According to MACE-MPA-0 (machine-learned potential), a (1 0 0)-oriented surface of BaNiP2V (space group I-4m2, #119) (film 3.9 angstroms in thickness) has a surface formation energy of 1.03 J/m2.
At the r2SCAN level, a (11-20)-oriented surface of C4MoSiW2 (space group P3m1, #156) (film 6.2 angstroms in thickness) (remark: doubtful: the cells may differ in a second way, such as a distortion that only some of them made, so their differences needn't come from the stated change) shows a WF of 4.61 eV.
At the PBEsol level, AsFeK (space group P4/nmm, #129) shows a net spin moment of 0.05 μB/atom.
According to SevenNet-l3i5 (machine-learned potential), neutral V_Si (site 2 of 2) in NaPd3Si2 (space group Imm2, #44) (vs. pure elements, 36 atoms/cell) has a formation enthalpy of 1.54 eV.
At the PBEsol level, Al6Fe (space group Cmcm, #63) shows a mean density of states in a window of roughly ±0.4 eV centred on EF of 0.339 states/eV per atom.
At the r2SCAN level, a (0 1 0)-oriented surface of C6TaV5 (space group C2/m, #12) (film 8.9 angstroms in thickness) shows a WF of 4.36 eV.
At the MACE-MPA-0+D3(BJ) (machine-learned potential) level, I3Y (space group R-3, #148) shows an E_form of -1.78 eV atom⁻¹. When it is measured, the formation enthalpy is -1.598 eV/atom (298 K).
At the HISS+SOC level, the (100) surface of Cs2HfCl4Br2 (space group C2/m) (19.1 Å film) (remark: doubtful: it includes the strain energy of another functional's geometry) shows a surface formation energy of 0.09 J/m2.
At the mBEEF level, Ta2CrCo3 (space group R-3m) shows a mean density of states in a window of roughly ±0.4 eV centred on EF of 1.117 states/eV per atom.
According to HSE12, neutral Al_Sb (site 2 of 2) in AlGa5N3Sb3 (space group Cm, #8) (36-atom supercell) (remark: doubtful: the k-mesh, or the interpolation on it, may be too coarse) has a theoretical widest gap in the density of states around EF of 1.004 eV and a theoretical gap between the highest occupied and lowest unoccupied levels of 1.004 eV.
According to HSE12, a (1 0 0)-oriented surface of HgTe3Zn2 (space group I-4m2, #119) (film 4.4 angstroms in thickness) (remark: doubtful: it includes the strain energy of another functional's geometry) has a surface formation energy of 0.17 J/m2.
According to optB86b-vdW, Ba substituting for Ca in CaNiAsN (space group P4/nmm) (1 in 8) has a mean density of states in a window of roughly ±0.4 eV centred on EF of 0.395 states/eV per atom.
At the r2SCAN0 level, Cs2Hg3I8 (space group Cm) shows a theoretical widest gap in the density of states around EF of 3.565 eV and a theoretical gap between the highest occupied and lowest unoccupied levels of 3.565 eV.
According to optB88-vdW, a (1 0 0)-oriented surface of GePdY2 (space group P2_1/m, #11) (film 10.8 angstroms in thickness) has a mean density of states in a window of roughly ±0.2 eV centred on EF of 0.386 states/eV per atom.
According to BLYP, Cs3F2H4K3 (space group C2, #5) (remark: doubtful: it includes the strain energy of another functional's geometry) has an E_form of -1.05 eV atom⁻¹.
At the LDA level, a (0 1 0)-oriented surface of AgBi2ClSe3 (space group P2_1/m, #11) (film 6.1 angstroms in thickness) shows an IP of 5.63 eV.